Simulation summary

crystal; symmetry; theory; volume [Å³/atom]
SrCdS₂O₈; Amm2, orthorhombic; DFT-PBEsol; 13.3
Lu₂InGaSe₆; P-6m2, hexagonal; MACE-MPA-0+D3(BJ) (machine-learned potential); 26.3